Calculated properties

## MgPb3S2SeTe (I4mm), +1.6% uniaxial strain along [110], other dimensions held
MS1 results
E_onset (α = 10 μm⁻¹): 1.627 eV
reflectance at 589 nm: 46.21 %
refractive index n (λ = 589 nm): 4.649
optical constant k at λ = 589 nm: 1.632
refractive index n (λ = 193 nm): 1.234
optical constant k at λ = 193 nm: 1.818

## Ge6Se5Te (C2/m), -3% [100] uniaxial strain
r²SCAN results
longest Se–neighbour distance in the first coordination sphere: 3.268 Å
strain averaged over the two transverse directions: 0.937 %

## InAl4BAs6 (Cm)
MN15 results
E_onset (α = 10 μm⁻¹): 4.106 eV
reflectance at 589 nm: 22.62 %
refractive index n (λ = 589 nm): 2.814
optical constant k at λ = 589 nm: 0.000
refractive index n (λ = 193 nm): 3.709
optical constant k at λ = 193 nm: 2.784

## Pd6Ni2AgSn3 (C2/m)
BLYP results
DOS within ~0.4 eV of EF: 0.381 states/eV per atom

## TiZn2Al5 (C2/m), -2% (010) biaxial strain
HSE06 results
computed E_gap: 0.00 eV

## BaNiGe2 (Cmcm)
PBEsol results
K0: 73 GPa

## Mg4RhPd2Ag (R-3m)
r²SCAN results
formation energy per atom: -0.54 eV per atom

## Zr2GeC MAX phase (P6_3/mmc)
PET-MAD-S 1.6 (machine-learned potential) results
remark: without LO-TO splitting
highest phonon wavenumber at q = 0 (without LO–TO splitting): 570 cm-1